Computed values

Li$_{5}$AsO (C2/m)
functional: HSE06 hybrid DFT
calculated band gap: 2.09 eV

Ba2CuTaTe5 (Pm)
functional: r2SCAN meta-GGA
calculated band gap: 0.00 eV

Sc$_{4}$TcRuCdAl (P4/mmm)
functional: r2SCAN meta-GGA
calculated band gap: 0.00 eV

RbKAgO(NO3) (Pca21)
functional: HSE06 hybrid DFT
calculated band gap: 2.16 eV

RbTl2Fe3O6 (P21)
functional: HSE06 hybrid DFT
calculated band gap: 3.22 eV

Co$_{2}$HfSnO$_{6}$ (P3)
functional: r²SCAN+U+rVV10
calculated band gap: 2.35 eV

MgSiO$_{2}$(CO$_{3}$) (P1)
functional: r²SCAN+rVV10
calculated band gap: 5.59 eV

Fe$_{2}$CoSb$_{3}$ (P6$_{3}$/mmc)
functional: r2SCAN meta-GGA
calculated band gap: 0.00 eV